## a-InGaZnO4 model prepared by cooling at 3 K/ps, O atom (bonded to 2 In and 3 Zn; to 2 In and 2 Zn without the defect; 2.42 Å from the defect) at an O vacancy (charge +2; the missing O was bonded to 1 In, 1 Ga and 2 Zn; nearest metals Zn at 1.8 Å, Zn at 1.8 Å, Ga at 2.7 Å, In at 3.0 Å and Zn at 3.0 Å)
r²SCAN results
remark: such values missed their lab check; a learned potential made the glass; includes a lasting rearrangement of the glass
¹⁷O quadrupole coupling C_Q (eQV_zz/h): 3.41 MHz
quadrupole asymmetry parameter η: 0.23

## amorphous InGaZnO_x (In/Ga/Zn molar ratio 2/1/1), O atom (bonded to 1 In and 2 Ga; 3.41 Å from the defect) at an O vacancy holding two H (charge 0; as two H on metals; the missing O was bonded to 2 Ga and 1 Zn; nearest metals Ga at 1.9 Å, Zn at 1.9 Å, Ga at 2.2 Å, Ga at 2.8 Å and In at 3.6 Å)
LAK on r2SCAN geometries results
remark: such values missed their lab check; a learned potential made the glass; includes a lasting rearrangement of the glass
¹⁷O quadrupole coupling C_Q (eQV_zz/h): 4.94 MHz

## amorphous InGaZnO_x (In/Ga/Zn molar ratio 10/1/1), O atom (bonded to 3 In; 2.82 Å from the defect) at interstitial H (charge -1; as H on metal; nearest metals In at 1.9 Å, In at 2.2 Å, In at 2.5 Å, In at 3.4 Å and In at 3.6 Å)
r²SCAN results
remark: such values missed their lab check; a learned potential made the glass; usually not the lowest form at this charge; includes a lasting rearrangement of the glass
¹⁷O quadrupole coupling C_Q (eQV_zz/h): 5.32 MHz
quadrupole asymmetry parameter η: 0.19

## glassy In2O3, O atom (bonded to 4 In at 2.09 to 2.32 Å) (the lower in coupling of 2 such), pristine, quenched model 2
r2SCAN with semicore states results
remark: such values missed their lab check; a learned potential made the glass
¹⁷O quadrupole coupling C_Q (eQV_zz/h): -2.02 MHz

## amorphous InGaZnO_x (In/Ga/Zn molar ratio 2/1/2), O atom (bonded to 2 Ga and 1 Zn at 1.86 to 1.97 Å), pristine, quenched model 1
LAK on r2SCAN geometries results
remark: such values missed their lab check; a learned potential made the glass
¹⁷O quadrupole coupling C_Q (eQV_zz/h): -2.43 MHz

## amorphous InGaZnO_x (In/Ga/Zn molar ratio 1/3/6), O atom (bonded to 1 In and 3 Zn at 1.94 to 2.09 Å), pristine, quenched model 3
LAK on r2SCAN geometries results
remark: such values missed their lab check; a learned potential made the glass
¹⁷O quadrupole coupling C_Q (eQV_zz/h): 2.06 MHz

## glassy Ga2O3, O atom (bonded to 3 Ga; 3.71 Å from the defect) at an O vacancy (charge +2; the missing O was bonded to 3 Ga; nearest metals Ga at 2.4 Å, Ga at 2.5 Å, Ga at 2.6 Å, Ga at 3.5 Å and Ga at 3.5 Å)
LAK on r2SCAN geometries results
remark: such values missed their lab check; a learned potential made the glass; includes a lasting rearrangement of the glass
¹⁷O quadrupole coupling C_Q (eQV_zz/h): 4.18 MHz

## amorphous Ga-Zn oxide (Ga:Zn = 2:1), O atom (bonded to 2 Ga and 1 Zn; 2.59 Å from the defect) at interstitial H (charge -1; as H on metal; nearest metals Ga at 1.6 Å, Ga at 1.9 Å, Ga at 2.6 Å, Zn at 2.7 Å and Zn at 3.2 Å)
r²SCAN results
remark: such values missed their lab check; a learned potential made the glass; usually not the lowest form at this charge
¹⁷O quadrupole coupling C_Q (eQV_zz/h): 5.37 MHz
quadrupole asymmetry parameter η: 0.78

## amorphous InGaZnO_x (In/Ga/Zn molar ratio 1/3/2), O atom (bonded to 3 In and 1 Zn at 2.02 to 2.23 Å), pristine, quenched model 2
r²SCAN results
remark: such values missed their lab check; a learned potential made the glass
¹⁷O quadrupole coupling C_Q (eQV_zz/h): -2.17 MHz
quadrupole asymmetry parameter η: 0.76

## amorphous oxide of Ga and Zn in the atomic ratio 1:1, O atom (bonded to 2 Ga and 1 Zn at 1.84 to 1.98 Å), pristine, quenched model 2
r²SCAN results
remark: such values missed their lab check; a learned potential made the glass
¹⁷O quadrupole coupling C_Q (eQV_zz/h): 4.50 MHz
quadrupole asymmetry parameter η: 0.17

## amorphous InGaZnO_x (In/Ga/Zn molar ratio 1/1/2), O atom (bonded to 2 In and 1 Ga; 3.22 Å from the defect) at an O vacancy holding one H (charge -1; as H on metal; the missing O was bonded to 1 In, 1 Ga and 2 Zn; nearest metals Zn at 1.9 Å, Zn at 1.9 Å, In at 2.5 Å, Ga at 2.9 Å and In at 3.4 Å)
LAK on r2SCAN geometries results
remark: such values missed their lab check; a learned potential made the glass; it may ionize in a larger cell; metals trap two of the electrons, and in HSE06 such forms are almost never as stable as charge +1; includes a lasting rearrangement of the glass
¹⁷O quadrupole coupling C_Q (eQV_zz/h): 4.52 MHz

## amorphous oxide of In and Zn in the atomic ratio 5:1, O atom (bonded to 3 In; 2.91 Å from the defect) at an O vacancy (charge +2; the missing O was bonded to 4 In; nearest metals In at 2.3 Å, In at 2.5 Å, In at 2.6 Å, In at 2.7 Å and Zn at 3.2 Å)
LAK on r2SCAN geometries results
remark: such values missed their lab check; a learned potential made the glass
¹⁷O quadrupole coupling C_Q (eQV_zz/h): 4.29 MHz

## amorphous InGaZnO_x (In/Ga/Zn molar ratio 3/2/1), O atom (neighbours Ga at 1.87 Å (which has 3 O), In at 2.06 Å (6 O), In at 2.11 Å (6 O); 3.18 Å from the defect) at an O vacancy holding one H (charge -1; as H on metal; the missing O was bonded to 3 In and 1 Ga; nearest metals Ga at 1.6 Å, In at 1.7 Å, In at 2.3 Å, In at 2.5 Å and Ga at 3.7 Å)
HSE06 on r2SCAN geometries results
remark: such values missed their lab check; a learned potential made the glass; it may ionize in a larger cell; metals trap two of the electrons, and in HSE06 such forms are almost never as stable as charge +1
¹⁷O quadrupole coupling C_Q (eQV_zz/h): 4.91 MHz
quadrupole asymmetry parameter η: 0.25

## amorphous In-Ga oxide (In:Ga = 1:5), O atom (bonded to 1 In and 2 Ga; 2.67 Å from the defect) at an O vacancy (charge 0; the missing O was bonded to 4 Ga; nearest metals Ga at 1.3 Å, Ga at 1.6 Å, Ga at 2.3 Å, Ga at 2.3 Å and Ga at 3.4 Å)
LAK on r2SCAN geometries results
remark: such values missed their lab check; a learned potential made the glass
¹⁷O quadrupole coupling C_Q (eQV_zz/h): 4.20 MHz

## amorphous oxide of In and Ga in the atomic ratio 1:1, O atom (bonded to 2 In and 1 Ga; 2.88 Å from the defect) at interstitial H (charge -1; as H on metal; nearest metals In at 1.8 Å, Ga at 2.7 Å, In at 2.8 Å, Ga at 2.9 Å and Ga at 3.1 Å)
HSE06 on r2SCAN geometries results
remark: such values missed their lab check; a learned potential made the glass; usually not the lowest form at this charge
¹⁷O quadrupole coupling C_Q (eQV_zz/h): 6.03 MHz

## amorphous InGaZnO_x (In/Ga/Zn molar ratio 2/1/3), O atom (bonded to 1 In, 1 Ga and 2 Zn; 3.04 Å from the defect) at an O vacancy holding one H (charge -1; as H on metal; the missing O was bonded to 1 In, 2 Ga and 1 Zn; nearest metals Ga at 1.3 Å, In at 1.7 Å, Zn at 2.7 Å, Ga at 3.1 Å and Zn at 3.3 Å)
r²SCAN results
remark: such values missed their lab check; a learned potential made the glass; metals trap two of the electrons, and in HSE06 such forms are almost never as stable as charge +1; the sign means little, as η is near 1
¹⁷O quadrupole coupling C_Q (eQV_zz/h): -2.85 MHz
quadrupole asymmetry parameter η: 0.92

## amorphous In-Ga-Zn oxide (In:Ga:Zn = 2:3:1), O atom (bonded to 2 Ga and 2 Zn; 2.54 Å from the defect) at an O vacancy holding two H (charge 0; as two H on metals; the missing O was bonded to 1 In and 2 Ga; nearest metals Ga at 1.8 Å, In at 2.1 Å, Ga at 2.5 Å, Zn at 3.3 Å and Ga at 3.4 Å)
LAK on r2SCAN geometries results
remark: such values missed their lab check; a learned potential made the glass
¹⁷O quadrupole coupling C_Q (eQV_zz/h): -1.97 MHz

## amorphous In-Zn oxide (In:Zn = 1:1), O atom (bonded to 2 In and 2 Zn at 2.08 to 2.21 Å), defect-free, quenched sample 3
LAK on r2SCAN geometries results
remark: such values missed their lab check; a learned potential made the glass
¹⁷O quadrupole coupling C_Q (eQV_zz/h): 1.42 MHz

## amorphous InGaZnO_x (In/Ga/Zn molar ratio 5/1/3), O atom (bonded to 3 In; 3.42 Å from the defect) at an O vacancy (charge 0; the missing O was bonded to 3 In and 1 Zn; nearest metals In at 1.7 Å, In at 1.9 Å, Zn at 2.2 Å, In at 2.7 Å and In at 3.5 Å)
r²SCAN results
remark: such values missed their lab check; a learned potential made the glass
¹⁷O quadrupole coupling C_Q (eQV_zz/h): 4.81 MHz
quadrupole asymmetry parameter η: 0.21

## amorphous InGaZnO_x (In/Ga/Zn molar ratio 1/4/1), O atom (neighbours Ga at 1.89 Å (which has 4 O), Ga at 1.98 Å (4 O), Ga at 1.98 Å (4 O), In at 2.57 Å (5 O); 2.51 Å from the defect) at an O vacancy (charge +2; the missing O was bonded to 2 In and 1 Ga; nearest metals Ga at 2.2 Å, In at 2.5 Å, In at 2.6 Å, Ga at 3.1 Å and In at 3.4 Å)
r²SCAN results
remark: such values missed their lab check; a learned potential made the glass
¹⁷O quadrupole coupling C_Q (eQV_zz/h): 3.52 MHz
quadrupole asymmetry parameter η: 0.50

## amorphous InGaZnO_x (In/Ga/Zn molar ratio 1/1/4), O atom (bonded to 1 In and 3 Zn; 3.61 Å from the defect) at interstitial H (charge +1; as a hydroxyl; nearest metals Zn at 2.3 Å, Zn at 2.4 Å, Zn at 2.5 Å, Zn at 2.6 Å and In at 2.7 Å)
r²SCAN results
remark: such values missed their lab check; a learned potential made the glass
¹⁷O quadrupole coupling C_Q (eQV_zz/h): -1.93 MHz
quadrupole asymmetry parameter η: 0.66

## amorphous InGaZnO_x (In/Ga/Zn molar ratio 4/2/3), O atom (bonded to 4 In; 3.72 Å from the defect) at an O vacancy holding one H (charge -1; as H on metal; the missing O was bonded to 2 In and 2 Zn; nearest metals Zn at 1.8 Å, Zn at 1.9 Å, In at 2.1 Å, In at 2.5 Å and Zn at 3.6 Å)
HSE06 on r2SCAN geometries results
remark: such values missed their lab check; a learned potential made the glass; it may ionize in a larger cell; metals trap two of the electrons, and in HSE06 such forms are almost never as stable as charge +1
¹⁷O quadrupole coupling C_Q (eQV_zz/h): -1.77 MHz

## amorphous oxide of In and Zn in the atomic ratio 1:5, O atom (bonded to 1 In and 2 Zn at 1.92 to 2.12 Å), pristine, quenched model 1
HSE06 on r2SCAN geometries results
remark: such values missed their lab check; a learned potential made the glass
¹⁷O quadrupole coupling C_Q (eQV_zz/h): 3.64 MHz

## amorphous InGaZnO_x (In/Ga/Zn molar ratio 3/1/2), O atom (bonded to 2 In and 2 Zn; 3.52 Å from the defect) at an O vacancy holding one H (charge -1; as H on metal; the missing O was bonded to 1 In, 1 Ga and 2 Zn; nearest metals Zn at 1.9 Å, Ga at 1.9 Å, Zn at 2.4 Å, In at 3.2 Å and Ga at 3.4 Å)
LAK on r2SCAN geometries results
remark: such values missed their lab check; a learned potential made the glass; it may ionize in a larger cell; metals trap two of the electrons, and in HSE06 such forms are almost never as stable as charge +1
¹⁷O quadrupole coupling C_Q (eQV_zz/h): -1.50 MHz

## amorphous oxide of In and Ga in the atomic ratio 1:2, O atom (bonded to 3 Ga; 2.60 Å from the defect) at an O vacancy (charge +2; the missing O was bonded to 1 In and 2 Ga; nearest metals Ga at 1.8 Å, Ga at 2.2 Å, In at 2.7 Å, Ga at 3.5 Å and Ga at 3.5 Å)
LAK on r2SCAN geometries results
remark: such values missed their lab check; a learned potential made the glass; includes a lasting rearrangement of the glass
¹⁷O quadrupole coupling C_Q (eQV_zz/h): 5.96 MHz

## amorphous In-Ga-Zn oxide (In:Ga:Zn = 1:2:1), O atom (bonded to 3 Ga and 1 Zn at 1.84 to 2.27 Å), defect-free, quenched sample 3
r²SCAN results
remark: such values missed their lab check; a learned potential made the glass
¹⁷O quadrupole coupling C_Q (eQV_zz/h): 4.15 MHz
quadrupole asymmetry parameter η: 0.38

## amorphous Ga-Zn oxide (Ga:Zn = 1:2), O atom (bonded to 1 Ga and 2 Zn; 2.76 Å from the defect) at interstitial H (charge -1; as H on metal; nearest metals Zn at 1.7 Å, Zn at 1.7 Å, Zn at 2.8 Å, Ga at 2.8 Å and Zn at 3.1 Å)
r²SCAN results
remark: such values missed their lab check; a learned potential made the glass; usually not the lowest form at this charge; the sign means little, as η is near 1
¹⁷O quadrupole coupling C_Q (eQV_zz/h): 3.84 MHz
quadrupole asymmetry parameter η: 0.99

## amorphous In-Ga oxide (In:Ga = 2:1), O atom (bonded to 3 In and 1 Ga; 2.97 Å from the defect) at an O vacancy holding two H (charge +2; as one H on metal and a hydroxyl; the missing O was bonded to 4 In; nearest metals In at 2.1 Å, In at 2.2 Å, In at 2.3 Å, In at 2.6 Å and In at 3.6 Å)
LAK on r2SCAN geometries results
remark: such values missed their lab check; a learned potential made the glass
¹⁷O quadrupole coupling C_Q (eQV_zz/h): 2.03 MHz

## amorphous In-Ga-Zn oxide (In:Ga:Zn = 3:1:1), O atom (bonded to 1 In, 1 Ga and 1 Zn; 2.92 Å from the defect) at an O vacancy (charge 0; the missing O was bonded to 3 In; nearest metals In at 1.7 Å, In at 2.0 Å, In at 2.6 Å, Zn at 3.3 Å and In at 3.6 Å)
r²SCAN results
remark: such values missed their lab check; a learned potential made the glass
¹⁷O quadrupole coupling C_Q (eQV_zz/h): 3.32 MHz
quadrupole asymmetry parameter η: 0.49

## amorphous oxide of Ga and Zn in the atomic ratio 1:5, O atom (bonded to 4 Zn; 3.00 Å from the defect) at an O vacancy holding one H (charge -1; as H on metal; the missing O was bonded to 1 Ga and 2 Zn; nearest metals Zn at 1.8 Å, Zn at 2.1 Å, Zn at 2.7 Å, Zn at 2.7 Å and Ga at 2.9 Å)
LAK on r2SCAN geometries results
remark: such values missed their lab check; a learned potential made the glass; metals trap two of the electrons, and in HSE06 such forms are almost never as stable as charge +1
¹⁷O quadrupole coupling C_Q (eQV_zz/h): 1.18 MHz

## amorphous InGaZnO_x (In/Ga/Zn molar ratio 2/2/1), O atom (bonded to 3 In and 1 Ga; 3.37 Å from the defect) at interstitial H (charge -1; as H on metal; nearest metals Zn at 1.9 Å, In at 1.9 Å, In at 2.1 Å, In at 3.2 Å and In at 3.3 Å)
r²SCAN results
remark: such values missed their lab check; a learned potential made the glass; usually not the lowest form at this charge
¹⁷O quadrupole coupling C_Q (eQV_zz/h): 2.27 MHz
quadrupole asymmetry parameter η: 0.51

## amorphous oxide of In and Ga in the atomic ratio 3:1, O atom (bonded to 2 In and 2 Ga; 3.06 Å from the defect) at an O vacancy (charge 0; the missing O was bonded to 2 In and 1 Ga; nearest metals Ga at 1.6 Å, In at 2.2 Å, In at 2.6 Å, Ga at 3.0 Å and In at 3.6 Å)
LAK on r2SCAN geometries results
remark: such values missed their lab check; a learned potential made the glass
¹⁷O quadrupole coupling C_Q (eQV_zz/h): -2.52 MHz